{"compound": "ordered In0.5Ga0.5Sb", "space_group": "P3m1, #156", "system": "(0001) plane strained biaxially by +2%, remaining dimensions unchanged", "method": "PBEsol", "average nearest-neighbor distance ⟨dNN⟩ [Å]": 2.729, "minimum first-shell coordination distance d_min of In [Å]": 2.812, "largest In–ligand distance in the first coordination shell [Å]": 2.846}
{"compound": "CuAsCl4", "space_group": "C2/m, #12", "method": "r2SCAN+D3(BJ)-ATM", "calculated band-gap energy [eV]": 0.44}